We ran DFT (PBEsol) on Se at the Sb position (Se$_\text{Sb}$) in Al$_6$As$_2$PSb$_3$ (No. 157) (16.7% Se doping) and found that its cell parameter a is 7.162 Å, its unit-cell edge length c is 6.756 Å, its mean dopant-site bond length (CN = 4) is 2.551 Å and its atomic volume change ΔΩ/Ω$_0$ is -1.581 %.